When NiSi2 (Fm-3m) (fluorite-type structure, in shear on (001) along [110], other stresses relaxed) is calculated with r2SCAN (remark: past the peak, where the crystal may have given way; past the first instability in r2SCAN), the volume change (at 40.2% shear strain) is 9.3 %.

We ran r2SCAN on MgF2 (P42/mnm, #136) (rutile-type, tension parallel to [110] (other stress components fully relaxed)) and found that its volume change (at 1% tensile strain) is 0.7 %, its volume change (at 2.5% tensile strain) is 1.8 %, its volume change (at 5% tensile strain) is 3.6 % and its volume change (at 7.5% tensile strain) is 5.6 %.

When PtAl2 (Fm-3m, #225) (CaF2 prototype, tensile axis ∥ [111], constant hydrostatic P = 8 GPa, other σ_ij relaxed, σ = ε = 0 under pressure alone) is calculated with r2SCAN (remark: past the first instability in r2SCAN), the volume change (at 10% tensile strain) is 2.0 %, the volume change (at 12.5% tensile strain) is 2.3 %, the volume change (at 15% tensile strain) is 2.7 %, the volume change (at 17.5% tensile strain) is 3.1 %, the volume change (at 18.8% tensile strain) is 3.3 % and the volume change (at 20% tensile strain) is 3.4 %.

When Al3Sc (Pm-3m, #221) (Cu3Au-type (L1_2) structure, compressive loading along [111], other stress components fully relaxed) is calculated with r2SCAN, the volume change (at 0.8% compressive strain) is -0.6 %, the volume change (at 2% compressive strain) is -1.4 %, the volume change (at 4% compressive strain) is -2.6 %, the volume change (at 6% compressive strain) is -3.6 %, the volume change (at 8% compressive strain) is -4.5 % and the volume change (at 10% compressive strain) is -5.5 %.

When NiAl3 (Pnma, #62) (Fe3C type, c < a < b setting, pulled along [001] with all other stress components zero) is calculated with r2SCAN, the volume change (at 1% tensile strain) is 0.5 %, the volume change (at 2.5% tensile strain) is 1.1 %, the volume change (at 5% tensile strain) is 2.3 %, the volume change (at 7.5% tensile strain) is 3.5 %, the volume change (at 10% tensile strain) is 4.4 % and the volume change (at 12.5% tensile strain) is 5.5 %.

We ran r2SCAN on V2AlC (P63/mmc) (MAX-phase structure, in tension along [0001], other stresses relaxed) and found that its volume change (at 15% tensile strain) is 10.6 %, its volume change (at 17.5% tensile strain) is 12.8 %, its volume change (at 20% tensile strain) is 15.1 %, its volume change (at 22.5% tensile strain) is 17.4 % and its volume change (at 25% tensile strain) is 19.8 %.

We ran r2SCAN on AlN (F-43m, #216) (tensile axis ∥ [100], all other σ_ij = 0) (remark: past the first instability in r2SCAN) and found that its volume change (at 37.5% tensile strain) is 26.4 %, its volume change (at 40% tensile strain) is 29.2 %, its volume change (at 42.5% tensile strain) is 32.0 %, its volume change (at 45% tensile strain) is 34.8 %, its volume change (at 47.5% tensile strain) is 37.6 % and its volume change (at 50% tensile strain) is 40.4 %.

When SnO2 (P42/mnm) (rutile-type structure, in tension along [110], other stresses relaxed) is calculated with r2SCAN, the volume change (at 1% tensile strain) is 0.7 %, the volume change (at 2.5% tensile strain) is 1.9 %, the volume change (at 5% tensile strain) is 3.9 % and the volume change (at 7.5% tensile strain) is 6.0 %.

When TaAl3 (I4/mmm, #139) (D0_22, uniaxial-strain loading perpendicular to (001), no lateral relaxation) is calculated with r2SCAN, the volume change (at 1.2% tensile strain) is 1.2 %, the volume change (at 3% tensile strain) is 3.0 %, the volume change (at 6% tensile strain) is 6.0 %, the volume change (at 9% tensile strain) is 9.0 %, the volume change (at 12% tensile strain) is 12.0 % and the volume change (at 15% tensile strain) is 15.0 %.

When Ni3Si (Pm-3m) (L12 structure, in tension along [111], other stresses relaxed) is calculated with r2SCAN, the volume change (at 1% tensile strain) is 0.5 %, the volume change (at 2.5% tensile strain) is 1.3 %, the volume change (at 5% tensile strain) is 2.9 % and the volume change (at 7.5% tensile strain) is 4.4 %.

When NbN (Fm-3m, #225) ((110)[1-10] shear with a fixed superimposed hydrostatic pressure of 8 GPa, other stresses relaxed to their hydrostatic values, stress and strain in excess of the hydrostatic preload) is calculated with r2SCAN (remark: in r2SCAN the structure is unstable, or nearly so, even before it's strained), the volume change (at 19.2% shear strain) is 4.9 % and the volume change (at 21% shear strain) is 5.1 %.

We ran r2SCAN on CoSi2 (Fm-3m, #225) (fluorite phase, (111)[1-10] shear deformation with the remaining strain components free to relax) (remark: past the first instability in r2SCAN) and found that its volume change (at 35% shear strain) is -0.2 %, its volume change (at 36.8% shear strain) is -0.3 %, its volume change (at 38.5% shear strain) is -0.4 % and its volume change (at 42% shear strain) is -4.8 %.

When SiO2 (P41212, #92) (low-cristobalite structure, sheared along [100] on the (010) plane, other five stress components relaxed) is calculated with r2SCAN (remark: past the first instability in r2SCAN), the volume change (at 56% shear strain) is -15.9 %.

When TiAl3 (I4/mmm, #139) (D022 structure, [100] tensile loading, all other stress components relaxed to zero) is calculated with r2SCAN, the volume change (at 1% tensile strain) is 0.5 %, the volume change (at 2.5% tensile strain) is 1.2 %, the volume change (at 5% tensile strain) is 2.5 %, the volume change (at 7.5% tensile strain) is 4.0 %, the volume change (at 10% tensile strain) is 5.5 % and the volume change (at 12.5% tensile strain) is 6.6 %.